Computed values

[vdW-DF3-opt2] Ga(NH2)F2 (No. 19): density = 3.67 g/cc, energy relative to competing phases = 28 meV atom⁻¹
[r2SCAN+rVV10] LaSi2 (No. 191): V/N = 21.5 A^3/atom